LaInAl in P$\bar{6}$m2, neutral Al antisite on the In site (Al$_\text{In}$), 36-atom cell, chemical potentials of the pure elements
functional: r²SCAN
remark: doubtful: it includes the strain energy of another functional's geometry
defect formation energy: 0.14 eV

Ca$_2$AgSi$_3$ in Fmmm
functional: LAK
density of states within about 0.4 eV of the Fermi level: 0.162 states/eV per atom

MgPbBr$_4$ in P2/m
functional: r2SCAN+rVV10
energy of formation: -1.54 eV per atom

Cu2CdSiSe4 in Aem2
functional: PET-MAD-S 1.6 (machine-learned potential)
elastic Debye temperature: 224.5 K

Au5Ag6Zn in Immm
functional: r2SCAN+D4
remark: doubtful: it includes the strain energy of another functional's geometry
energy of formation: -0.09 eV per atom

FeCoB$_2$ in Amm2
functional: PET-OMat-S (machine-learned potential)
elastic Debye temperature: 746.6 K

LuScGe$_2$ in Pm
functional: HSE
bulk modulus: 93 GPa

Sr$_4$SbBr$_5$ in C2/m
functional: r²SCAN
volume: 38.7 Å³ per atom

MgAg2SiTe4 in I-42m, Na substituting for Ag, 1 in 8
functional: GGA-PBEsol
computed widest gap near the Fermi level: 0.607 eV
computed gap between filled and empty levels: 0.607 eV

Ti$_6$WIr$_5$(010) surface in Cmmm, 6.4 Å thick
functional: SOGGA
work function: 4.47 eV

CaPt2AuO6 in C2/m
functional: r²SCAN
lattice constant a: 7.216 Å
lattice constant b: 10.25 Å
lattice constant c: 3.330 Å

HfZr3N2 in Cmmm, Mo substituting for Hf, 1 in 4
functional: optB88-vdW
remark: doubtful: it includes the strain energy of another functional's geometry
substitution energy: 1.42 eV

ordered HfS$_{1.25}$Se$_{0.75}$ in P3m1
functional: HSE06+D3(BJ)
computed widest gap near the Fermi level: 1.406 eV
computed gap between filled and empty levels: 1.406 eV

Cr$_3$MoC$_2$ in Fmm2
functional: r²SCAN
density of states within about 0.4 eV of the Fermi level: 0.799 states/eV per atom
energy of mixing from Cr2C and Mo2C in the I4/mcm structure: 59.24 meV/atom

Rh$_2$CuAl$_8$ in C2/m
functional: r2SCAN+SOC
density of states within about 0.4 eV of the Fermi level: 0.275 states/eV per atom

Ba$_2$ScTaO$_6$ in P4/mmm
functional: GGA-PBEsol
volume: 13.8 Å³ per atom

BaCuTeO$_6$(11$\bar{2}$0) surface in P312, 5.1 Å thick
functional: r²SCAN
surface energy: 0.90 J/m²

KTl in Cmce, neutral K-site vacancy (V$_\text{K}$) (next to 6 K and 4 Tl), 24-atom simulation cell
functional: r²SCAN
mean outward shift of the defect site's first shell of neighbours: -0.068 Å
largest shift of a host atom: 0.310 Å

BNbO$_4$(110) surface in F$\bar{4}$3m, 5.4 Å thick
functional: HSE
surface energy: 2.19 J/m²

MnFe$_2$Ni$_2$(0001) surface in R$\bar{3}$m, 8.0 Å thick
functional: r2SCAN+rVV10
work function: 4.58 eV

In$_5$GaP$_5$As in P3m1, C incorporated on the P sublattice (C$_\text{P}$) (site 4 of 5), 1 in every 20 substituted
functional: GGA-PBEsol
substitution energy: 3.03 eV

Ag$_2$HgGeSe$_3$Te in Cm, Cd incorporated on the Ag sublattice (Cd$_\text{Ag}$), 1 in every 8 substituted
functional: r²SCAN
computed gap between filled and empty levels: 0.000 eV

Pd$_2$InSb in P2$_1$/c
functional: GGA-PBEsol
volume: 19.0 Å³ per atom

Cs$_5$AuAs$_2$(11$\bar{2}$0) surface in R$\bar{3}$m, 9.2 Å thick
functional: GGA-PBEsol
ionization potential: 2.08 eV